MACE-MPA-0 (machine-learned potential) run on Pt5S2Se6Te2 (Cm), neutral V_Te defect (site 1 of 2), 30-atom cell, from the pure elements (remark: doubtful: it includes the strain energy of another functional's geometry) finished: defect formation energy = 1.2 eV
DFT (PBEsol) run on Mg2HgHf3Ti3Ag3 (Cmm2) finished: volume = 19 Å³/atom
CAM-B3LYP run on BaCaC2O6 (P21/m) finished: theoretical widest gap near the Fermi level = 9.974 eV, theoretical gap between filled and empty levels = 9.974 eV
HSE06 hybrid DFT run on Sc6AsS5 (C2/m) finished: volume = 18 Å³/atom
rVV10 run on Ga8TeSe6S (P3m1), neutral Ga vacancy (site 3 of 8), 48-atom cell, from the pure elements finished: defect formation energy = 1.2 eV
HSE06 hybrid DFT run on oP10-CrB4 finished: energy of formation = -0.1 eV/atom
DFT-LDA run on SiSbTe3 (Cm) finished: density of states within about 0.4 eV of the Fermi level = 0.440 states/eV per atom
r2SCAN+rVV10 run on BiSF (P3m1) (remark: doubtful: it includes the strain energy of another functional's geometry) finished: energy of formation = -1.4 eV/atom
HSE06 hybrid DFT run on InTeS2 (R-3m) (remark: doubtful: it includes the strain energy of another functional's geometry) finished: energy of formation = -0.3 eV/atom
PET-OMat-S (machine-learned potential) run on MnPtF6(10-10) (R-3), 4.5 Å film (remark: not the ground state) finished: surface energy = 0.6 J/m2
HSEsol run on Pb4SnTe5(001) (I4/mmm), 16.0 Å film finished: theoretical smallest direct gap = 0.917 eV; vs measured: Pb0.8Sn0.2Te (alloy, Fm-3m): band gap = 0.21 eV (300 K, p-type, electrolyte contact, near-surface region, capacitance-voltage extrapolation)
DFT-LDA run on NbNi2 (Cmcm), (110) surface, 7.7 Å film finished: work function = 3.6 eV